amorphous SiO2 of ordinary density, built by bond switching, one He atom, at one cell's lowest site, centred 3.07 Å from the nearest atom of the undisturbed glass, closest contact He to O 3.08 Å
functional: rev-vdW-DF2 on r2SCAN+rVV10 geometries
remark: not checked against measurements; the glass is a bond-switching model
solution energy (from the free gas, negative if bound): -0.05 eV

bare W(110), reaction [S]* + HfCp(NMe2)3 → NMe2* + [S]Hf(C5H5)(NMe2)2* (HfCp(NMe2)3 = (cyclopentadienyl)tris(dimethylamido)hafnium) at a full inhibitor layer of benzenethiol (bound by PhSH → C6H5* + S* + ½ H2; 2.0 per nm²), 1.48 nm² cell
functional: optB88-vdW//r2SCAN+rVV10
remark: not checked against measurements
reaction energy (from the separated reactants to the adsorbed products): -0.33 eV
reaction energy (from the separated reactants to the separated products): 3.12 eV

hexagonal molybdenum ditelluride, Mo-site Si (Si_Mo)
functional: DD-RSH-CAM
distance from the Si atom to its nearest neighbour, Te (charge -2): 2.61 Å
displacement of the Si atom from the lattice site (charge -2): 0.91 Å

gallium arsenide, Ga-site Mo (Mo_Ga), [defect] = 1×10²⁰ cm⁻³, q = -1, ignoring scattering from mobile carriers
functional: PBEsol (partly with r2SCAN force constants) + T-matrix and Boltzmann transport
remark: the same calculation in r2SCAN missed its lab check on dopants that give free carriers; the defect's scattering is probably a little low; the change in the bonds probably reaches beyond the atoms calculated; from a small supercell, whose images affect the defect strongly; sensitive to a small gap between the defect's levels
mean phonon-defect scattering rate from the force-constant change alone (0.5 THz): 0.015 ns⁻¹
mean phonon-defect scattering rate from the force-constant change alone (1 THz): 0.27 ns⁻¹
mean phonon-defect scattering rate from the force-constant change alone (1.5 THz): 4.3 ns⁻¹
mean phonon-defect scattering rate from the force-constant change alone (2 THz): 40 ns⁻¹
mean phonon-defect scattering rate from the force-constant change alone (3 THz): 36 ns⁻¹
mean phonon-defect scattering rate from the force-constant change alone (4 THz): 5.1 ns⁻¹

porous low-k organosilicate glass (SiCOH) with two methyl groups per three Si atoms (simulated as Si₂₇C₁₈O₄₅H₅₄), one CO2 molecule, bottleneck geometry for a single cell: centre to nearest atom of the empty glass 2.39 Å, shortest guest–glass separation O···H 2.54 Å
functional: r2SCAN+rVV10
remark: the glass is a bond-switching model; the gas only turns or shifts at the saddle; a lower path may be missing; the top is approximate, as no saddle converged
length of the hop over the barrier: 0.3 Å
largest net move of an atom of the glass in the hop over the barrier: 0.1 Å
barrier of that single hop from its shallower side (at coarser settings): 0.00 eV
barrier of that single hop from its deeper side (at coarser settings): 0.01 eV

NH₃ adsorbed on Mo(110) with a precoverage of 1.8 CH₂CHCH₂ nm⁻², in-plane cell area 1.12 nm²
functional: RPBE//rev-vdW-DF2
remark: the same calculation in rev-vdW-DF2 missed its lab check on clean surfaces
adsorption energy (negative if bound): -0.46 eV
change in adsorption energy from the clean surface (positive if weaker): 0.21 eV

romarchite (tin monoxide), Co interstitial (Coᵢ)
functional: r2SCAN+rVV10
distance from the Co atom to its nearest neighbour, O (charge +1): 2.00 Å

the gas-phase dissociative electron attachment e⁻ + WOCl3 → WOCl2 + Cl⁻
functional: r2SCAN-D4//ωB97X-D3(BJ)
remark: not checked against measurements; a ground state's spin is unsure
thermochemical threshold energy at 0 K: 0.35 eV

the gas-phase reaction CrO2Cl2 → CrO2Cl + Cl
functional: ωB97M(2)//PBE0-D3(BJ)
bond dissociation enthalpy at 298 K: 347.8 kJ/mol

single Rh adatom on Ru(0001), with a quarter layer of O in hcp hollows (2×2), non-reacted adsorption configuration
functional: GGA-PBEsol
remark: the same calculation in r2SCAN+rVV10 missed its lab check
binding energy against the free atom (positive if bound): 4.87 eV

amorphous indium gallium zinc oxide with an atomic ratio of In:Ga:Zn = 1:2:1, O atom (bonded to 1 In, 2 Ga and 1 Zn; 2.92 Å from the defect) at an O vacancy (charge 0; the missing O was bonded to 3 Ga; nearest metals Ga at 1.5 Å, Ga at 1.7 Å, Ga at 2.6 Å, Ga at 3.4 Å and Zn at 3.4 Å)
functional: r²SCAN
remark: such values missed their lab check; a learned potential made the glass
quadrupole coupling C_Q of ¹⁷O: -2.13 MHz
field-gradient asymmetry η: 0.14

reaction HI* → H* + I* on Al-terminated θ-CuAl2(001) precovered with 10.9 F per nm², in-plane cell area 1.46 nm²
functional: harmonic transition-state theory on RPBE//rev-vdW-DF2
remark: the surface itself rearranges; the layer has a lower arrangement that the search missed; counts from the reactant's rearranged layer; the top may be too high, as its layer is in a higher form than the reactant's; the search may have missed a lower arrangement of the layer; may include a further rebuilding of the surface; only an estimate, as no saddle converged
log10 of the backward rate constant in s⁻¹ (300 °C, per site at unit coverages): -5.0

reaction 2 Ru(chd)(CO)3(g) + 3 SiH2I2(g) → Ru2Si3(s) + 2 chd(g) + 6 CO(g) + 3 H2(g) + 3 I2(g), chd: 1,3-cyclohexadiene
functional: ωB97M-V with measured sublimation enthalpies and rev-vdW-DF2's formation energy of the solid
remark: this method missed its lab check
reaction enthalpy at 298 K: 3.46 eV

alpha-alumina (R3̄c), Ge-H pair (Ge_Al–Hᵢ), charge -1, spin 1/2, about C3 symmetry, nucleus: O with 3 Al at 1.83 to 1.91 Å and 1 Ge at 1.95 Å, 1.95 Å from the atom with the most spin, mean of 3 alike
functional: r2SCAN on HSE06 geometries
remark: in a test radical the isotropic part was over 25% off the all-electron value
isotropic ¹⁷O hyperfine coupling a: -57.5 MHz
axial ¹⁷O hyperfine coupling b (A∥ = a + 2b): -11.2 MHz

amorphous InGaZnO₄ with a low mass density of 4.75 g cm⁻³, O atom (bonded to 1 In, 1 Ga and 2 Zn; 3.38 Å from the defect) at an O vacancy (charge +2; the missing O was bonded to 1 Ga and 2 Zn; nearest metals Ga at 2.5 Å, Zn at 2.8 Å, Zn at 2.9 Å, In at 3.0 Å and Ga at 3.7 Å)
functional: r²SCAN
remark: such values missed their lab check; a learned potential made the glass
quadrupole coupling C_Q of ¹⁷O: 1.95 MHz
field-gradient asymmetry η: 0.70

B4-type AlN with 25% of its cation sites occupied by B, columnar dopant ordering along the c axis, Al₃₆B₁₂N₄₈ cell at its equilibrium lattice parameters
functional: r2SCAN+rVV10
remark: this method missed its lab check
optical permittivity perpendicular to c: 4.39
optical permittivity along c: 4.55